Calculations on KFeF6 (R-3) with PBEsol yield a net magnetic moment of 0.38 μB/atom.
With r2SCAN+rVV10, we obtain for Ni₁₁Si₅ (Pm3̄m, no. 221) a density of states within about 0.4 eV of the Fermi level of 0.556 states/eV per atom.
Calculations on IrYSi₃ (I4mm, no. 107) with LDA (remark: doubtful: it includes the strain energy of another functional's geometry) yield a formation energy of -0.85 eV/atom.
Calculations on MgSO (Imm2, no. 44) with r2SCAN yield a volume of 14.6 Å³/atom.